First-principles data

We ran r²SCAN+rVV10 and r²SCAN on Ga₂Te₃ (gallium sesquitelluride) in I4₁md and found that its mean longitudinal polar phonon is 20 meV. We ran PBEsol + SOC on Al₂Pd₄HfY in P6̄m2 and found that its resistivity at 300 K (a) is 17 μΩ cm and its resistivity at 300 K (c) is 38 μΩ cm. We ran HSE06 + SOC on electrons in GaScSr₂S₅ in Cmc2₁ and found that its Seebeck coefficient at 300 K (doping 1e+18 per cm³) is -454 μV/K, its Seebeck coefficient at 300 K (doping 1e+19 per cm³) is -261 μV/K, its Seebeck coefficient at 300 K (doping 1e+20 per cm³) is -110 μV/K and its Seebeck coefficient at 300 K (doping 1e+21 per cm³) is -27 μV/K. We ran r²SCAN+U on VGa₄O₈ in C2/m and found that its volume is 11.0 Å³ per atom. When In₄Au₃La in P4/mmm is calculated with PBEsol + SOC, the resistivity at 300 K is 22.0 μΩ cm. When electrons in NASICON-type sodium dizirconium tris(phosphate) is calculated with HSE06 + SOC (remark: The electrons are so heavy that they may hop rather than move in bands, which the calculation assumes), the Seebeck coefficient at 600 K (doping 1e+18 per cm³) is -771 μV/K, the Seebeck coefficient at 600 K (doping 1e+19 per cm³) is -572 μV/K, the Seebeck coefficient at 600 K (doping 1e+20 per cm³) is -374 μV/K and the Seebeck coefficient at 600 K (doping 1e+21 per cm³) is -177 μV/K. We ran r²SCAN on Pb2TiO(SeO3)2ClF in P21 and found that its strongest infrared line is 534 cm-1, its strongest infrared line's intensity is 1323 km/mol, its total infrared intensity is 12561 km/mol and its highest polar longitudinal frequency is 892 cm-1. We ran r²SCAN and HSE06 on cubic Cu₃B₇O₁₃Br boracite and found that its strongest infrared line is 979 cm-1, its strongest infrared line's intensity is 7795 km/mol, its total infrared intensity is 21851 km/mol and its highest polar longitudinal frequency is 1275 cm-1. We ran r²SCAN + SOC on Ag2BeSiTe4 in I-4 and found that its undoped carriers of each sign (600 K) is 6.9e+14 per cm³ and its undoped carriers of each sign (900 K) is 6.3e+16 per cm³. We ran r²SCAN+rVV10 on AgBSe₂ in P1̄ and found that its formation energy is -0.06 eV per atom. When Ru₄ThP₁₂ in Im3̄ (T = 300 K) is calculated with r²SCAN, the lattice thermal conductivity is 11 W/(m K), the isotopically pure lattice thermal conductivity is 12 W/(m K), the lattice thermal conductivity in 100 nm grains is 7.6 W/(m K), the lattice thermal diffusivity is 5.1 mm²/s, the isochoric heat capacity is 2.25 MJ/(m³ K) and the heat capacity weighted anharmonic linewidth percent of frequency is 0.37. We ran r²SCAN on Mg3CdO4 in Pmmm (at 300 K) and found that its frequency below which heat is carried (50%) is 86 cm-1 and its frequency below which heat is carried (90%) is 327 cm-1.